Computed values

* clean (010) face of orthorhombic NiSi (Pnma, shortest axis b), surface Ni atom (bonded to H and 5 Si, and to Ge of the adsorbate; 0.2 Å above the adsorbate-free surface's top heavy atom) beside intact adsorbed GeH4, at a coverage of 0.89/nm²: r2SCAN ΔSCF on r2SCAN+rVV10 geometries (remark: its lab check passed, but had no case like this; the thin slab distorts; the surface is metastable, as it has a lower form; partly dissociated, with a bond stretched by over 18%; at best metastable, as a reacted form is lower) XPS chemical shift of Ni 2p3/2 from the substrate component -0.48 eV, Ni 2p3/2 BE shift from the substrate line (initial-state part only) -0.26 eV, final-state contribution to the Ni 2p3/2 core-level shift relative to the substrate peak -0.22 eV